Calculated properties

crystal; space group; system; theory; remark; result
IrRh5Pt2Al8; Fmmm; -; LDA; -; D(E) averaged from about 0.4 eV below to about 0.4 eV above E_F 0.309 states/eV per atom
Zr4Ag; I4/mmm; (101) surface, 9.4 Å film; PET-OMat-S (machine-learned potential); -; E_surf 1.62 J/m^2
FeLa2MgS3Se3; R3, rhombohedral; -; PBEsol+SOC; -; "D(E) averaged from about 0.4 eV below to about 0.4 eV above E_F 0.501 states/eV per atom; largest on-site spin moment 1.456 μB; magnitude of the largest atomic orbital magnetic moment 0.084 μB"
Sr2Ir; -; (110) film, about 8 Å thick, with Rh for the outermost Ir; r2SCAN; -; D(E) averaged from about 0.2 eV below to about 0.2 eV above E_F 0.781 states/eV per atom
CoF6Pt; P-31c, trigonal; neutral Pt vacancy (V_Pt), 48-atom cell, chemical potentials of the pure elements; PBEsol; -; defect formation energy 1.35 eV
C2GaNb3; P63/mmc, hexagonal; Sc on the Nb site (Sc_Nb) (3-fold site), substituted fraction x = 1/24; TM; doubtful: it includes the strain energy of another functional's geometry; substitutional energy -0.16 eV
Al6CuRu3 (010) surface; Amm2, orthorhombic; 6.5 Å slab; HSE06; -; D(E) averaged from about 0.2 eV below to about 0.2 eV above E_F 0.310 states/eV per atom
AgMnO4; P21/c, monoclinic; -; GW (G0W0 from PBE); -; calculated E_g 1.67 eV
Al2GaIn3P6; Cm, monoclinic; neutral Cu in an interstitial position (Cu_i), 36-atom cell, chemical potentials of the pure elements; LDA; doubtful: it includes the strain energy of another functional's geometry; defect formation energy 1.68 eV
La5Ag4Cu; P4/mmm; -; HSE06; -; calculated E_g 0.00 eV
NbPdGe; P-62m; neutral Nb vacancy, 27-atom cell; HSE06; -; D(E) averaged from about 0.4 eV below to about 0.4 eV above E_F 0.454 states/eV per atom
MoV11; Immm, orthorhombic; neutral vanadium vacancy (Vac_V) (site 4 of 5), 24-atom cell, Mo-rich growth conditions; AM05; doubtful: it includes the strain energy of another functional's geometry; defect formation energy 3.23 eV
GaSrZn; Imm2, orthorhombic; -; r2SCAN+SOC; -; D(E) averaged from about 0.4 eV below to about 0.4 eV above E_F 0.401 states/eV per atom
delafossite CoO2Pd; -; -; PBEsol+DMFT; -; "largest long-lived d-shell local moment in the paramagnetic state 0.088 μB; max. d-shell μ_inst 1.028 μB"
MgCd2Te3; P21; neutral Cd vacancy (site 1 of 2), 24-atom cell, from the pure elements; AM05; doubtful: it includes the strain energy of another functional's geometry; defect formation energy 2.86 eV
BaO12W4; Im-3m, cubic; Sn on the W site (Sn_W), substituted fraction x = 1/8; r2SCAN; -; D(E) averaged from about 0.4 eV below to about 0.4 eV above E_F 0.089 states/eV per atom